At the PET-MAD-S 1.6+D3(BJ) (machine-learned potential) level, a sheet of WMoS3Se (space group Pm) (3 layers) shows a cleavage energy of 0.47 J/m².